formula & space group & functional & result \\
\hline
triclinic Sc$_8$YInN$_{10}$ & P-1 & DFT-PBE & density 4.859 g/cm³; mean distance to the nearest neighbour 2.230 Å; lattice constant a 5.614 Å; lattice constant b 6.467 Å; lattice constant c 7.251 Å; mean distance from the Y site to its 6 nearest neighbours 2.352 Å \\
tetragonal ordered Hg$_{0.5}$Zn$_{0.5}$Te & P-4m2 & r2SCAN0 & calculated band gap 1.8 eV \\